Simulation summary

r²SCAN predicts that the (112) antiphase boundary in zinc telluride in No. 216 (after in-plane rigid-body translation from the ideal structure, average of two inequivalent boundaries) (remark: not checked against measurements) has a fault energy of 1329 mJ/m².